| crystal | system | method | highest ν_harm [cm^-1] |
|---|---|---|---|
| aqueous [Cr(NH2OH)(OH)(H2O)4]²⁺ | octahedral, quartet, ligand bound by 1 O on N, protonated at amine N; ligand, in any protonation state: hydroxylamine | B3LYP-D4/C-PCM with no outer waters | 3807 |